Calculated properties

With MS0, we obtain for BaZrAs2O8 [P-3, No. 147] (remark: doubtful) a directionally averaged hole effective mass (harmonic mean) of 2.210 mₑ. With vdW-DF2, we obtain for BaLi2SiTe3Se [Cm, No. 8] a directionally averaged hole effective mass (harmonic mean) of 0.704 mₑ. With DFT-PBEsol, we obtain for CuAl3N2S2 [P-4m2, No. 115] (remark: doubtful) a directionally averaged hole effective mass (harmonic mean) of 1.288 mₑ. With DFT-r2SCAN, we obtain for LiTaPtZn [F-43m, No. 216] a directionally averaged hole effective mass (harmonic mean) of 0.319 mₑ. With SG4, we obtain for ordered GaP0.8Sb0.2 [Imm2, No. 44] a directionally averaged hole effective mass (harmonic mean) of 0.270 mₑ. Calculations on Mg3SSe2 [P3m1, No. 156] with DFT-r2SCAN yield a directionally averaged hole effective mass (harmonic mean) of 0.856 mₑ. With r2SCAN+D3(BJ), we obtain for YZnAsO [R-3m, No. 166] a directionally averaged hole effective mass (harmonic mean) of 0.310 mₑ. Calculations on Rb2SrSe2O8 [R-3m, No. 166] with DFT-r2SCAN (remark: doubtful) yield a directionally averaged hole effective mass (harmonic mean) of 4.994 mₑ. With DFT-PBEsol, we obtain for SrGe4Se5 [Immm, No. 71] a directionally averaged hole effective mass (harmonic mean) of 0.102 mₑ. Calculations on As4SOSe4 [Cm, No. 8] with HSE06+D3(BJ) (remark: doubtful) yield a directionally averaged hole effective mass (harmonic mean) of 0.384 mₑ. Calculations on CsYW2O8 [P-3m1, No. 164] with DFT-HSE06 (remark: doubtful) yield a directionally averaged hole effective mass (harmonic mean) of 3.364 mₑ. Calculations on Cu2CdSnTeS3 [Cm, No. 8] with HISS yield a directionally averaged hole effective mass (harmonic mean) of 0.395 mₑ and a ΔH_mix relative to Cu2CdSnTe4 (I-42m) and Cu2CdSnS4 (I-42m) of 30.20 meV atom⁻¹. With DFT-PBEsol, we obtain for MgZn5CdO7 [Cm, No. 8] a directionally averaged hole effective mass (harmonic mean) of 0.448 mₑ, a modulus of rigidity (Hill average) of 36.26 GPa, an E_VRH of 99.75 GPa, a highest Γ-point phonon frequency of the simulation cell of 576.9 cm-1, a ΔH_mix relative to MgZn6O7 (Imm2) and MgCd6O7 (Imm2) of 6.797 meV atom⁻¹ and a Poisson's ratio from the Hill-averaged bulk and shear moduli of 0.376. With PBEsol+D3(BJ), we obtain for Mg2SnSiO6 [R3] (remark: doubtful) a directionally averaged hole effective mass (harmonic mean) of 2.085 mₑ. With DFT-r2SCAN, we obtain for ordered Mg0.5Cd0.25Zn0.25Se [P-42m, No. 111] a directionally averaged hole effective mass (harmonic mean) of 0.417 mₑ. Calculations on K2CdGeSe4 [I-4, No. 82] with DFT (LDA) yield a directionally averaged hole effective mass (harmonic mean) of 0.560 mₑ. With DFT-HSE06, we obtain for Sr3SiO [Imma, No. 74] a directionally averaged hole effective mass (harmonic mean) of 0.142 mₑ. With DFT-PBEsol, we obtain for LuAlTa2O8 [Imm2, No. 44] (remark: doubtful: two programs disagree under PBEsol) a directionally averaged hole effective mass (harmonic mean) of 3.090 mₑ. Calculations on Cs4Li4PoTe3 [I4mm, No. 107] with DFT-PBEsol yield a directionally averaged hole effective mass (harmonic mean) of 0.676 mₑ. Calculations on Cd2Zn4SeTe5 [P3m1, No. 156] with DFT-r2SCAN yield a directionally averaged hole effective mass (harmonic mean) of 0.289 mₑ. With DFT-PBEsol, we obtain for Cs2TiBr5I [I4mm, No. 107] a directionally averaged hole effective mass (harmonic mean) of 0.796 mₑ, a modulus of rigidity (Hill average) of 5.99 GPa, an E_VRH of 15.22 GPa, a single-crystal elastic constant C11 of 20.31 GPa and a single-crystal elastic constant C12 of 5.07 GPa. Calculations on CsNaS [P42/mmc] with GAM yield a directionally averaged hole effective mass (harmonic mean) of 2.185 mₑ, a single-crystal elastic constant C11 of 20.75 GPa, a single-crystal elastic constant C12 of 20.18 GPa, a single-crystal elastic constant C13 of 8.95 GPa and a single-crystal elastic constant C33 of 31.54 GPa. Calculations on K2SrGeCl6 [R3, No. 146] with DFT-r2SCAN (remark: doubtful) yield a directionally averaged hole effective mass (harmonic mean) of 1.434 mₑ. Calculations on gallium antimonate [F-43m, No. 216] with r2SCAN+D3(BJ) (remark: doubtful) yield a directionally averaged hole effective mass (harmonic mean) of 2.577 mₑ. With BLYP, we obtain for ordered LiMg0.5Zn0.5Sb [P-4m2, No. 115] a directionally averaged hole effective mass (harmonic mean) of 0.144 mₑ, a modulus of rigidity (Hill average) of 25.21 GPa, an E_VRH of 61.37 GPa, a single-crystal elastic constant C11 of 71.90 GPa and a single-crystal elastic constant C12 of 14.37 GPa. Calculations on CsZnAgSe2 [Cmme, No. 67] with DFT-PBEsol yield a directionally averaged hole effective mass (harmonic mean) of 0.768 mₑ, a modulus of rigidity (Hill average) of 9.11 GPa, an E_VRH of 23.85 GPa, a highest Γ-point phonon frequency of the simulation cell of 243.8 cm-1, a Poisson's ratio from the Hill-averaged bulk and shear moduli of 0.309 and an isotropic aggregate VP of 2.452 km/s. With TASK, we obtain for indium orthoarsenate [I-4, No. 82] (remark: doubtful) a directionally averaged hole effective mass (harmonic mean) of 4.874 mₑ. With rVV10, we obtain for Al2GaP3Ge3S3 [P31m, No. 157] a directionally averaged hole effective mass (harmonic mean) of 0.362 mₑ, a modulus of rigidity (Hill average) of 21.83 GPa, an E_VRH of 54.44 GPa, a highest Γ-point phonon frequency of the simulation cell of 409.4 cm-1, a ΔH_mix relative to AlPGeS (P3m1) and GaPGeS (P3m1) of -4.434 meV atom⁻¹ and a Poisson's ratio from the Hill-averaged bulk and shear moduli of 0.247. With vdW-DF2, we obtain for InLaTe2 [R3m] a directionally averaged hole effective mass (harmonic mean) of 0.335 mₑ. Calculations on LiZrPdGa [F-43m, No. 216] with DFT-PBEsol yield a directionally averaged hole effective mass (harmonic mean) of 0.727 mₑ, a modulus of rigidity (Hill average) of 64.67 GPa, an E_VRH of 165.8 GPa, a single-crystal elastic constant C11 of 173.6 GPa and a single-crystal elastic constant C12 of 103.1 GPa. With SOGGA, we obtain for ordered SrSn2Te2.5S0.5 [C2/m, No. 12] a directionally averaged hole effective mass (harmonic mean) of 0.110 mₑ. With DFT-r2SCAN, we obtain for YScO2S [P4mm, No. 99] (remark: doubtful) a directionally averaged hole effective mass (harmonic mean) of 0.937 mₑ.